First-principles data

Compound & Symmetry & System & Functional & Remark & Result & measured \\
\hline
HfTaSi2C4 & P3m1 & (11-20) surface, 4.9 Å film & rMS-RPBEl & doubtful: it includes the strain energy of another functional's geometry & specific surface energy 1.8 J m-2 & - \\
Ga$_{2}$GeSe & I$\bar{4}$2d, tetragonal & - & SevenNet-0 (machine-learned potential) & - & cell volume per atom 25 Å³ per atom & - \\
Hf2Pt3S7Se3 & - & neutral Pt-on-Hf antisite (next to 1 S and 5 Se) in a sheet, 30-atom cell & HSE & doubtful & electron affinity 4.5 eV & - \\
TiRh$_{2}$Sn & Immm, orthorhombic & - & SG4 & - & cell volume per atom 15 Å³ per atom & - \\
ordered Ga$_{0.2}$Al$_{0.8}$N & Immm, orthorhombic & (001) face, 21.7 Å film & r²SCAN & - & E$_{vac}$ − E$_{VBM}$ 4.7 eV & - \\
hexagonal WO$_{3}$ & P6/mmm, hexagonal & tellurium substitutional on tungsten, 1 in 6 & r²SCAN & - & lattice parameter along the a axis 7.362 Å; lattice parameter c 3.792 Å; mean distance between the dopant and its 6 nearest neighbours 1.905 Å; relative change in mean atomic volume -0.760 % & - \\
Ba$_{5}$In$_{2}$Sn & Fmmm, orthorhombic & antimony substitutional on tin, 1 in 4 & GGA-PBEsol & - & mean density of states in a window of roughly ±0.4 eV centred on E$_{F}$ 1.046 states/eV per atom & - \\
La6AgGa & I4/mmm & - & HSE & - & calculated bandgap 0.0 eV & - \\
NbCr$_{2}$Se$_{6}$ & C2/m, monoclinic & - & r²SCAN & - & mean density of states in a window of roughly ±0.2 eV centred on E$_{F}$ 0.324 states/eV per atom; degree of spin polarisation around E$_{F}$ 40.51 %; maximum local spin moment 2.851 μB & - \\
Ga3Al2P3Sb2 & Imm2 & (100) surface, 4.0 Å film & SevenNet-0 (machine-learned potential) & - & specific surface energy 0.4 J m-2 & - \\
Ga$_{3}$Al$_{5}$PAs$_{7}$ & Pm, monoclinic & neutral gallium self-interstitial, 32-atom cell & HSE & - & calculated width of the largest electronic gap close to E$_{F}$ 1.287 eV; calculated electronic gap between occupied and empty levels 0.000 eV & - \\
TaPt & P4/mmm, tetragonal & (101) face, 13.8 Å film & r2SCAN+SOC & - & specific surface energy 2.4 J m-2 & - \\
Ti$_{5}$PtZn$_{2}$ & I4/mmm, tetragonal & (100) face, 7.6 Å film & r²SCAN & - & mean density of states in a window of roughly ±0.2 eV centred on E$_{F}$ 1.334 states/eV per atom & - \\
NbPd & C2/m, monoclinic & - & r²SCAN & - & mean density of states in a window of roughly ±0.2 eV centred on E$_{F}$ 0.714 states/eV per atom; mean carrier speed at the Fermi energy 4.270 10⁵ m/s & - \\
ScCuO2 & - & (11-20) film, about 10 Å thick, with In for the outermost Sc & HSEsol & - & E$_{vac}$ − E$_{VBM}$ 5.1 eV & - \\
Ag$_{2}$Cu$_{3}$Al$_{8}$ & Cmmm, orthorhombic & - & r2SCAN+rVV10 & - & mean density of states in a window of roughly ±0.4 eV centred on E$_{F}$ 0.239 states/eV per atom & - \\
Fe4Pt4Ni5 & I4/m & - & SOGGA & - & magnetic moment 1.3 μB/atom & - \\
Nb$_{3}$Al$_{2}$C & P4$_{1}$32, cubic & calcium substitutional on niobium, 1 in 12 & PET-OMat-S (machine-learned potential) & - & substitution energy 2.3 eV & - \\
Pt$_{5}$Ni$_{3}$Cu$_{8}$ & C2/m, monoclinic & gold substitutional on platinum (site 1 of 3), 1 in 15 & GGA-PBEsol & - & substitution energy 0.4 eV & - \\
ordered AlP$_{0.6}$As$_{0.4}$ & C2, monoclinic & (100) face, 13.2 Å film & PET-MAD-S 1.6 (machine-learned potential) & - & specific surface energy 1.6 J m-2 & - \\
NbSe$_{2}$ & P6$_{3}$/mmc, hexagonal & calcium substitutional on niobium (site 2 of 2), 1 in 12 & PBEsol+DMFT & - & highest long-lived on-site d-electron moment in the paramagnetic (PM) phase 0.294 μB; largest instantaneous d-shell magnetic moment 1.724 μB & - \\
Ca$_{5}$Ag & C2/m, monoclinic & - & vdW-DF3-opt2 & - & formation energy per atom -0.1 eV/atom & - \\
SnSi$_{13}$ & Imm2, orthorhombic & gallium substitutional on silicon (site 1 of 7), 1 in 26 & r2SCAN+SOC & doubtful: it includes the strain energy of another functional's geometry & substitution energy 0.6 eV & - \\
Y2NiGe & P21/m & (010) surface, 6.1 Å film & r²SCAN & - & specific surface energy 1.4 J m-2 & - \\
NbCo & P6$_{3}$/mmc, hexagonal & (10$\bar{1}$0) face, 12.9 Å film & GGA-PBEsol & - & mean nearest-neighbour distance 2.438 Å; film thickness (nucleus to nucleus) 11.44 Å; shortest interatomic distance d$_{min}$ 2.162 Å & - \\
Cs$_{4}$AuBr$_{3}$ & Cmmm, orthorhombic & selenium substitutional on bromine (site 1 of 2), 1 in 12 & GGA-PBEsol & - & total spin magnetic moment of the cell 1 μB & - \\
Rb2NaAs & P63/mmc & (11-20) surface, 10.8 Å film & HSEsol & doubtful: it includes the strain energy of another functional's geometry & specific surface energy 0.3 J m-2 & - \\
NbMn2 & P63/mmc & - & HSE & - & mean density of states in a window of roughly ±0.4 eV centred on E$_{F}$ 0.853 states/eV per atom & - \\
Cu2FeAlO4 & P-3m1 & (10-10) surface, 7.3 Å film & r²SCAN & - & electron affinity 4.8 eV & - \\
HfPtNiZn & F-43m & neutral Pt-on-Hf antisite, 32-atom cell, from the pure elements & r²SCAN & - & defect formation energy 1.7 eV & - \\
Ca$_{2}$LaCu$_{4}$Ga$_{2}$ & C2/m, monoclinic & - & r²SCAN & - & formation energy per atom -0.3 eV/atom & - \\
alpha-Ti & P63/mmc & (10-11) surface, 19.8 Å film & HSE & doubtful: it includes the strain energy of another functional's geometry & specific surface energy 2.2 J m-2 & Ti (P63/mmc): mean surface energy 1.7 J/m² \\